With PET-MAD (a learned potential), we obtain for a Σ7(123) grain boundary in Mo with S at interstitial site 1 and C at interstitial site 3 a segregation energy per defect of -2.05 eV and an excess volume of 0.832 Å. With PET-MAD (a learned potential), we obtain for a Σ19(331) grain boundary in Cu with S in hole 1 and S in hole 2, in a 2-fold cell a segregation energy per defect of -0.729 eV, a boundary energy of 0.0730 J/m² and an excess volume of 1.22 Å. With PET-MAD (a learned potential), we obtain for a (10-11) grain boundary in Ru with C in hole 1, in a 2-fold cell a segregation energy per defect of -0.445 eV, a boundary energy of 0.128 J/m² and an excess volume of 0.238 Å. Calculations on a Σ3 coincidence site lattice (CSL) boundary on the (111) plane of Mo with LDA (CP2K, unrelaxed, minimal basis) yield a specific resistance of 0.4827 fΩ m². Calculations on wide sample 6 of the As-doped a-Ti<sub>0.50</sub>(Si,Ge)0.50/Si<sub>0.5</sub>Ge<sub>0.5</sub> contact stack (dopant on Ge site 24 of the film, coordination shell of 7 Ti) with r2SCAN (VASP, relaxed, k points: 3) yield a segregation energy from the bulk of -1.41 eV, a shift of the electron barrier of -0.0133 eV and a volume added by the dopant of 0.657 Å³. With HSE06 + spin-orbit coupling (our DFT code), we obtain for silicon contacted by amorphous Ti<sub>0.50</sub>Si<sub>0.50</sub> (sample 23) with B in place of Si at site 1 of plane 3 (4 neighboring Si atoms) a segregation energy from the bulk of -0.807 eV and a shift of the electron barrier of 0.509 eV. With HSE06, we obtain for Ge hopping along O-Si⁴⁺-O at a Si(001)/SiO2 interface, model A (around 18: Si-O-Si 144° and 154°) at +0.7% strain a formation energy relative to the atom in crystalline Si of 2.83 eV and a migration barrier of 1.52 eV. With PET-MAD (a learned potential), we obtain for a Σ3(111) grain boundary in W with C at interstitial site 1 a segregation energy per defect of -2.24 eV, a boundary energy of 0.304 J/m² and an excess volume of 0.428 Å. Calculations on substitutional Ga on Si site 14 (6 Ti and 2 Si neighbors) in the film of the amorphous Ti<sub>0.33</sub>Si<sub>0.67</sub>/Si contact (sample 4) with r2SCAN (VASP, relaxed) yield a segregation energy from the bulk of -0.779 eV, a shift of the electron barrier of 0.00767 eV and a volume added by the dopant of 0.859 Å³. Calculations on the phosphorus dopant replacing germanium at site 3 of atomic plane 2 (coordinated by 2 Ge and 2 Si) at the interface between Si<sub>0.5</sub>Ge<sub>0.5</sub> and amorphous Ti<sub>0.50</sub>(Si,Ge)0.50, sample 1 with PET-MAD (a learned potential, unrelaxed) yield a segregation energy from the bulk of 0.0144 eV. Calculations on As in a void on the film side of the a-Ti<sub>0.50</sub>Si<sub>0.50</sub>/Si interface (sample 6, site 3, coordinated by 2 Ti and 6 Si) with a tunnelling model on r2SCAN (VASP, unrelaxed) yield a log10 of the contact resistivity in Ω cm² of -9.33. Calculations on Pb hopping along O-Ge(for Si⁴⁺)-O at a Si(001)/SiO2 interface, model A (around 8: Si-O-Si 134° and 125°) at +0.7% strain with PET-MAD (a learned potential) yield a formation energy relative to the atom in crystalline Si of 1.02 eV and an energy change in the hop of -0.759 eV. With PET-MAD (a learned potential), we obtain for the B-decorated W Σ5(310) grain boundary (one B atom in each of interstitial voids 1 and 2) a segregation energy per defect of -3.09 eV and an excess volume of 0.873 Å. With HSE06, we obtain for Si migration along the Si²⁺–O–Si³⁺ path at the Si(110)/SiO<sub>2</sub> interface under -0.1% strain (model D, across-type path 12, Si–O–Si angle 134°) a formation energy relative to the atom in crystalline Si of 3.56 eV, an energy change in the hop of 0.422 eV and a migration barrier of 1.30 eV. With a tunnelling model on HSE06 + spin-orbit coupling, we obtain for the Si<sub>0.5</sub>Ge<sub>0.5</sub>/amorphous Ti<sub>0.33</sub>(Si,Ge)0.67 interface (sample 4) with Sb in place of Si at site 2 of layer 3 (neighboring atoms: 1 Ge and 3 Si) a log10 of the contact resistivity in Ω cm² of -9.36. Calculations on As hopping along Ge(for Si¹⁺)-O-Si²⁺ at a Si(111)/SiO2 interface, model A (across 24: Si-O-Si 142°) at -5.0% strain with PET-MAD (a learned potential) yield a formation energy relative to the atom in crystalline Si of 4.62 eV and an energy change in the hop of -1.71 eV. Calculations on silicon contacted by amorphous Ti<sub>0.50</sub>Si<sub>0.50</sub> (sample 14) with S in place of Si at site 1 of plane 2 (4 neighboring Si atoms) with a tunnelling model on r2SCAN (VASP, relaxed) yield a log10 of the contact resistivity in Ω cm² of -9.27. Calculations on oxygen on Ni(111) at +5% strain with r2SCAN (our DFT code) yield a O adsorption energy at 1/4 ML of -2.63 eV, a O adsorption energy from 1/4 to 1/2 ML of -2.15 eV, a O adsorption energy from 1/2 to 1 ML of -0.686 eV and a upright O vibration at 1/4 ML of 453 cm⁻¹. Calculations on the insertion reaction of Ga(CH<sub>3</sub>) with the H<sub>3</sub>Si–SiH<sub>3</sub> σ bond with ωB97M-V (Psi4) yield a reaction energy of -75.19 kJ/mol and a singlet-triplet gap of the attacker of 225.22 kJ/mol. Calculations on oxygen on the (0001) face of beryllium subjected to -4.5% strain with HSE06 (our DFT code, free layers: 2, k points: 12, layers: 4) yield a O adsorption energy at 1/4 ML of -3.57 eV, a O adsorption energy from 1/4 to 1/2 ML of -2.94 eV, a O adsorption energy from 1/2 to 1 ML of 0.632 eV and a change in work function at 1/4 ML of 0.41 eV. Calculations on Al for Si in plane 4 (site 1, with 1 Ge and 3 Si as neighbours) at a contact of amorphous Ti0.50(Si,Ge)0.50 on Si0.5Ge0.5, sample 3 with HSE06 + spin-orbit coupling yield a segregation energy from the bulk of -0.233 eV and a shift of the electron barrier of 0.624 eV. With a tunnelling model on r2SCAN (VASP, relaxed), we obtain for germanium contacted by amorphous Ti<sub>0.50</sub>Ge<sub>0.50</sub> (sample 1) with Sb in place of Ge at site 1 of plane 4 (4 neighboring Ge atoms) a log10 of the contact resistivity in Ω cm² of -9.64. With r2SCAN, we obtain for substitutional Sb on Si site 1 (1 Ti and 3 Si neighbors) in the film of the amorphous Ti<sub>0.50</sub>Si<sub>0.50</sub>/Si contact (sample 10) a volume added by the dopant of 4.31 Å³, an energy left once the dopant is taken out of 0.00072 eV and a volume change left once the dopant is taken out, in size of 0.014 Å³. Calculations on oxygen adsorbed on +4.8%-strained Ni(111) with a subsurface Cu layer with the mean of r2SCAN and BEEF-vdW yield a O adsorption energy at 1/4 ML of -2.82 eV, a O adsorption energy from 1/4 to 1/2 ML of -1.96 eV, a O adsorption energy from 1/2 to 1 ML of -0.457 eV, a upright O vibration at 1/4 ML of 455 cm⁻¹ and an energy of swapping the top two layers under oxygen of 0.38 eV/atom. Calculations on the Cu Σ5(100) twist boundary with V_Cu at the loose site and V_Cu at the tight site with PET-MAD (a learned potential, grain ang: 18, relaxed ang: 13) yield a segregation energy per defect of 0.0332 eV, a boundary energy of 2.05 J/m² and an excess volume of 0.784 Å. With r2SCAN (VASP, relaxed, force limit: 0.02, k points: 6), we obtain for Ga for Ge in plane 5 (site 3, with 1 Ge and 3 Si as neighbours) at a contact of amorphous Ti0.33(Si,Ge)0.67 on Si0.5Ge0.5, sample 4 a segregation energy from the bulk of -0.278 eV, a shift of the electron barrier of 0.853 eV and a volume added by the dopant of 0.541 Å³. With a tunnelling model on r2SCAN (VASP, relaxed), we obtain for S for Si in plane 4 (site 3, with 2 Ge and 2 Si as neighbours) at a contact of amorphous Ti0.50(Si,Ge)0.50 on Si0.5Ge0.5, wide sample 3 a log10 of the contact resistivity in Ω cm² of -9.29. Calculations on O on the Cu(111)-supported Ni monolayer with an interlayer of Rh (slab strained by +1.4%) with the mean of r2SCAN and BEEF-vdW yield a O adsorption energy at 1/4 ML of -2.50 eV, a O adsorption energy from 1/4 to 1/2 ML of -1.83 eV, a O adsorption energy from 1/2 to 1 ML of -0.392 eV, a change in work function at 1/4 ML of 0.88 eV, a upright O vibration at 1/4 ML of 467 cm⁻¹ and an energy of swapping the top two layers under oxygen of 0.30 eV/atom. With PET-MAD (a learned potential), we obtain for O/W(110) after exposure to 30 L of O<sub>2</sub> at 200 K an adsorption energy of the last O atoms of -4.33 eV and a mean O adsorption energy of -4.73 eV. Calculations on the insertion of Al(SH) into H3Si-SiH3 with HSE06 (PySCF) yield an insertion barrier of 95.28 kJ/mol, a reaction energy of -99.62 kJ/mol and a singlet-triplet gap of the attacker of 209.19 kJ/mol. Calculations on antimony diffusing along Si³⁺–O–Si⁴⁺ bridge 19 (bond angle 143°) in SiO<sub>2</sub>/Si(110) interface model A strained by -1.2% with r2SCAN (CP2K, relaxed) yield a formation energy relative to the atom in crystalline Si of 3.86 eV, an energy change in the hop of -2.89 eV and a migration barrier of 0.18 eV. Calculations on substitutional P on Si site 5 (1 Ti and 4 Si neighbours) in plane 1 of the a-Ti<sub>0.50</sub>Si<sub>0.50</sub>/Si contact (wide sample 6) with a tunnelling model on r2SCAN (VASP, relaxed) yield a log10 of the contact resistivity in Ω cm² of -9.19.